formula  system  theory  remark  energy relative to the bulk rutile (P42/mnm) phase and free H2O at 0 K [meV per cation]
a free-standing (100) film of 6 cation layers cut from rutile (P42/mnm) GeO2  2×2 cell, with 3 H2O taken up on each face per 51 Å² cell  PBEsol on r2SCAN+rVV10 geometries  not checked against measurements  -15.7